Computed values

| formula | system | theory | remark | calculated band gap (counting any defect levels) [eV] |
|---|---|---|---|---|
| tetragonal (P42/nmc) HfO2 with Se on 1.56% of the anion sites | stress-free, Hf32O63Se cell | HSE06 on r2SCAN+rVV10 geometries | not checked against measurements; the tetragonal cell is distorted, and is tetragonal only on average | 4.9 |